compound  space group  method  perceptual lightness L*  CIE 1976 a* coordinate  b*  metric chroma C*_ab
CaPd₄CuSn₂  R3̄m  r²SCAN  77  1  10  10
NiRuIr₂  P4/mmm  r²SCAN  90  -1  2  2
TiVRuAl  F4̄3m  r²SCAN  76  -1  -8  8
Co₄IrGa₅  P4/mmm  r²SCAN  74  -1  5  5